First-principles data

CuNiCo4 [P3m1], iron at the cobalt position (site 4 of 8), 12.5% Fe by HISS (remark: doubtful: the cell isn't fully relaxed) → mean density of states in a window of roughly ±0.4 eV centred on EF 0.277 states/eV per atom, spin polarization near the Fermi level -20.68 %, net spin magnetization integrated over the cell 18.55 Bohr magnetons, maximum site-projected spin moment 3.199 Bohr magnetons
SnWS2Te2 [Cm], two-dimensional structure, 2 layers by rVV10 → mean density of states in a window of roughly ±0.2 eV centred on EF 0.459 states/eV per atom
CuAgBaSb2 [P4/nmm] by HSE06 → mean density of states in a window of roughly ±0.2 eV centred on EF 0.317 states/eV per atom
HgCd4O5 [I4/m] by r2SCAN → a-axis length 7.543 angstrom, c-axis length 4.730 angstrom, volumetric mass density 9.011 g/cm3, average nearest-neighbour interatomic distance 2.336 angstrom, minimum interatomic distance 2.329 angstrom